Task: estimate the DD-PBE0 on HSE06 geometries result for substitutional Ta on the Hf site adjacent to substitutional Sc on the Hf site in baddeleyite-type hafnium oxide (charge +1, spin 1/2, about C1 symmetry, nucleus: Sc with 7 O at 2.05 to 2.31 Å, part of the defect, 2.19 Å from the atom with the most spin) (remark: transition-metal guests' couplings missed their lab check).
Answer: Fermi contact hyperfine coupling of ⁴⁵Sc -11.8 MHz and anisotropic hyperfine constant b of ⁴⁵Sc (A∥ = a + 2b) -0.32 MHz